Simulation summary

Compound & Space group & Case & Theory & Remark & Highest zone-center phonon [cm-1] \\
\hline
Ni3Si & Fm-3m & - & MACE-MPA-0 (machine-learned potential) & without LO-TO splitting & 283 \\
MoO4Pt & I41md, No. 109 & with the lattice vectors of MnPtO4 & MACE-MPA-0 (machine-learned potential) & without LO-TO splitting & 681 \\
Ag4BaCaS4 & C2/m, No. 12 & - & DFT (PBEsol) & without LO-TO splitting & 279 \\
Ag4Cd2GaIn & Cmmm, No. 65 & - & HSE06 hybrid DFT & without LO-TO splitting & 155 \\